Calculated properties

We ran r²SCAN+rVV10 on single Co atom on suspended single-layer GaSe with one V_Se in the top face (at its deepest site) and found that its vertical displacement from the sheet midplane, upward positive is 0.13 Å, its Bader effective charge of Co, positive for electron loss is -0.30 e, its Hirshfeld magnetic moment of Co is 0.85 μ_B, its total spin magnetic moment is 1 μ_B and its closest Co–Ga distance is 2.29 Å. When a three-Ga-backed N dangling-bond trap near the Al2O3-on-GaN(0001) interface (1.3 Å into the GaN from interface 2, the N face, (000-1), of GaN against Al2O3) is calculated with HSE06 (remark: one site in one model; this method failed its lab check on Si and SiC), the Fermi level position above the GaN VBM where the stable charge state changes between 0 and -1 is 1.35 eV. When the reaction CHO2* + H2 → HCOOH + H* at a full inhibitor layer of HCOOH (bound by HCOOH + OH* → CHO2* + H2O; 4.1 per nm²) on a-SiO2 slab with 4.1 surface OH per nm² (1.45 nm² cell, gas at 10 Pa) is calculated with transition-state theory on ωB97M-V//r²SCAN+rVV10 (remark: r2SCAN+rVV10 missed its lab check on layers' densities and losses; one patch of a glass that a learned potential made; the slab has a lower form), the Arrhenius activation energy at 250 °C, relative to the adsorbed state is 1.30 eV, the log10(k/s⁻¹) from the adsorbed state at 250 °C is -3.1, the log10 of the backward rate constant (s⁻¹) at 250 °C is 4.7, the Arrhenius desorption energy E_des of the gaseous product, T = 250 °C is 0.40 eV, the common logarithm of k_des in s⁻¹ for the volatile product at 250 °C is 11.8 and the log10 of the reactive sticking coefficient at 250 °C is -15.7. When wurtzite-phase ZnO ((0001) film at +1% biaxial strain) is calculated with LDA (remark: the same calculation in r2SCAN+rVV10 missed its lab check), the optical dielectric constant normal to the c-axis is 5.08 and the ε_zz^∞ (z ∥ c) is 5.08. When the gas-phase dissociative ionization e⁻ + Ti(NHMe)(OMe)3 → Ti(OMe)3 + NHMe⁺ (rearranged) + 2 e⁻ is calculated with r²SCAN-D4//ωB97X-D3(BJ) (remark: not checked against measurements), the thermodynamic energy threshold E_thr at 0 K is 9.41 eV. When Si vacancy in RuSi (Pm-3m) is calculated with PBEsol + transition-state theory with r²SCAN vibrations (remark: the same calculation in r2SCAN missed its lab check on diffusion in compounds), the log10 of the defect diffusion coefficient in cm²/s at 300 °C is -18.9. When K-for-W substitution in amorphous WN (mean over sites) is calculated with r2SCAN (remark: not checked against measurements; a learned potential made the glass), the substitution energy with bulk K and bulk W as reference states is 2.18 eV. When the reaction Ti(HN(CH3)2)(N(CH3)2)N* → Ti(N(CH3)2)N* + HN(CH3)2* on N/Ti-terminated TiN(100) is calculated with RPBE//rev-vdW-DF2 (remark: this method puts whole depositions too far uphill), the surface reaction energy ΔE, each adsorbate in its own cell is 0.68 eV. We ran PBEsol on La-doped wurtzite Al0.67Sc0.33N with La on 16.7% of cation sites ((0001) film at +3% biaxial strain, one quasi-random Al24Sc16La8N48 cell, single domain) (remark: the same calculation in r2SCAN+rVV10 missed its lab check) and found that its clamped-film piezoelectric coefficient d33,f along the film normal is 19.58 pm/V. We ran HSE06 on a S_{O} center in corundum-type Ga2O3 (remark: this charge state isn't settled) and found that its r_min(S–O), charge state q = +6 is 1.53 Å, its off-center displacement of S (charge state +6) is 1.39 Å, its r_min(S–O), charge state q = +5 is 1.52 Å, its off-center displacement of S (charge state +5) is 1.47 Å, its r_min(S–Ga), charge state q = 0 is 2.16 Å and its off-center displacement of S (charge state 0) is 0.10 Å. When the dipolar dissociation (DD) channel e⁻ + SnCl(NH2)3 → [NH2]⁻ + [SnCl(NH2)2]⁺ + e⁻ (gas phase) is calculated with r²SCAN-D4//ωB97X-D3(BJ) (remark: not checked against measurements), the thermodynamic energy threshold E_thr at 0 K is 9.71 eV. We ran LAK on r²SCAN geometries on an O atom (bonded to 1 In, 1 Ga and 1 Zn; 2.43 Å from the defect) at an O vacancy holding one H (charge -1; as H on metal; the missing O was bonded to 2 In, 1 Ga and 1 Zn; nearest metals Zn at 2.1 Å, Ga at 2.2 Å, In at 2.6 Å, Ga at 3.2 Å and In at 3.2 Å) in InGaZnO4 (amorphous, low density, 4.75 g/cm³) (remark: such values missed their lab check; a learned potential made the glass; it may ionize in a larger cell; metals trap two of the electrons, and in HSE06 such forms are almost never as stable as charge +1; includes a lasting rearrangement of the glass) and found that its C_Q (e²qQ/h) of ¹⁷O is 4.60 MHz.